First-principles data

We ran LDA on ZrGa₂Ge (zirconium gallium germanide) (I4/mmm, no. 139) and found that its average DOS within approximately ±0.2 eV of the Fermi level is 0.505 states/eV per atom and its average Fermi velocity is 5.148 10⁵ m/s. When TiW3CN3 (Pmm2) is calculated with LDA, the average DOS within approximately ±0.2 eV of the Fermi level is 0.267 states/eV per atom. We ran HSEsol on Pb7Sn3 (C2/m) and found that its average DOS within approximately ±0.2 eV of the Fermi level is 0.439 states/eV per atom. When PdPtAgGa (I4/mmm) is calculated with HSE06, the average DOS within approximately ±0.2 eV of the Fermi level is 0.217 states/eV per atom. When HfZr₂CN₂ (Imm2, no. 44) is calculated with LDA, the average DOS within approximately ±0.2 eV of the Fermi level is 0.281 states/eV per atom. When MoPt2-type VNi₂ is calculated with PBEsol, the average DOS within approximately ±0.2 eV of the Fermi level is 0.845 states/eV per atom and the average Fermi velocity is 3.529 10⁵ m/s. We ran rSCAN on hcp gold (hcp (A3) input geometry) and found that its average DOS within approximately ±0.2 eV of the Fermi level is 0.279 states/eV per atom and its average Fermi velocity is 13.97 10⁵ m/s. We ran PBEsol on TiVGe₄ (titanium vanadium germanide) (F222, no. 22) and found that its average DOS within approximately ±0.2 eV of the Fermi level is 0.444 states/eV per atom, its arithmetic mean of the Voigt and Reuss shear moduli is 93.94 GPa, its modulus of elasticity (Hill average) is 228.5 GPa, its ħω_p (directional average) is 3.697 eV, its direction-averaged ρλ is 18.21 10⁻¹⁶ Ω m² and its polycrystalline Poisson's ratio ν (Hill average) is 0.216. We ran rVV10 on InSnTe₃ (indium tin telluride) (P3̄1m, no. 162) and found that its average DOS within approximately ±0.2 eV of the Fermi level is 0.128 states/eV per atom, its arithmetic mean of the Voigt and Reuss shear moduli is 9.55 GPa, its modulus of elasticity (Hill average) is 25.38 GPa, its c11 is 57.13 GPa, its c12 is 22.97 GPa and its c13 is 12.35 GPa. We ran r²SCAN+D3(BJ) on TaNbCS2 (C2/m) (on the lattice of TaNbCSe2) and found that its average DOS within approximately ±0.2 eV of the Fermi level is 0.285 states/eV per atom. When TaMoCN (R3m, no. 160) is calculated with LDA (VWN), the average DOS within approximately ±0.2 eV of the Fermi level is 0.364 states/eV per atom and the average Fermi velocity is 5.540 10⁵ m/s. When lutetium monosilicide (Cmcm, no. 63) is calculated with optB88-vdW, the average DOS within approximately ±0.2 eV of the Fermi level is 0.457 states/eV per atom and the average Fermi velocity is 4.939 10⁵ m/s. When Ti₃Mo₂Pd intermetallic (P4/mmm, no. 123) is calculated with HSE06, the average DOS within approximately ±0.2 eV of the Fermi level is 0.795 states/eV per atom. When Sc2SbTe (R3m) is calculated with PBEsol, the average DOS within approximately ±0.2 eV of the Fermi level is 0.662 states/eV per atom, the average Fermi velocity is 3.005 10⁵ m/s, the arithmetic mean of the Voigt and Reuss shear moduli is 37.56 GPa, the modulus of elasticity (Hill average) is 95.44 GPa, the c11 is 106.9 GPa and the c12 is 40.93 GPa. When Fe₃PbSi₂ (iron lead silicide) (P6̄m2, no. 187) is calculated with HSE06, the average DOS within approximately ±0.2 eV of the Fermi level is 0.326 states/eV per atom, the spin polarization around the Fermi energy is 1.98 % and the maximum site-projected spin moment is 2.922 Bohr magnetons. When Pb₃Si₂ (lead silicide) (R3̄m, no. 166) (in the Sn₃Si₂ lattice) is calculated with optB88-vdW, the average DOS within approximately ±0.2 eV of the Fermi level is 0.139 states/eV per atom.